Computed values

[PBEsol] SnSb (tin antimonide), (100)-cut slab, about 15 Å thick, with Pb for the outermost Sn: density of states N(E) averaged over approximately EF ± 0.2 eV = 0.448 states/eV per atom
[PBEsol] PtPdGeSi(001) surface in P21/m, 12.2 Å film: specific surface energy = 1.2 J/m^2
[HSE06@PBE] antifluorite disodium selenide(110) surface, 14.5 Å film: ionisation energy = 5.3 eV
[PBEsol] WGeSn in C2/m, (100) surface, 4.3 Å film: density of states N(E) averaged over approximately EF ± 0.2 eV = 1.267 states/eV per atom
[PBE] CrS2 (chromium disulfide) in I-42d, (110) surface, 7.2 Å film: work function = 5.7 eV
[PBEsol] Cd2Zn2S3Se in P3m1, neutral S vacancy (site 2 of 3), 32-atom cell: calculated largest spacing between adjacent energy levels near the Fermi level = 0.909 eV, calculated gap between the highest occupied and lowest unoccupied levels = 0.909 eV
[PBEsol] Si7C in P-43m: density of states N(E) averaged over approximately EF ± 0.4 eV = 0.101 states/eV per atom, mixing energy relative to C and Si in the Fd-3m structure = 168.1 meV/atom
[PBEsol+D3(BJ)] ordered Ge0.25Si0.75 in R-3m, Si_Ge[0], 32-atom cell, Si-rich: formation enthalpy = 2.6 eV
[PBE] NbMo(100) surface in Cmmm, 9.7 Å film: density of states N(E) averaged over approximately EF ± 0.2 eV = 1.322 states/eV per atom
[PBEsol] TaNbAsP in Imm2: density of states N(E) averaged over approximately EF ± 0.2 eV = 0.172 states/eV per atom
[PBEsol] spinel cadmium dichromium tetraoxide, In_Cd, 1 in 4 (remark: doubtful: the moment doesn't fit the electron count, so bands are partly filled on this k-mesh): total magnetic moment per cell = 24.12 Bohr magnetons, maximum local spin moment = 2.862 Bohr magnetons
[PET-OMat-S (machine-learned potential)] FeTeS in Pmn21: bulk modulus K = 109 GPa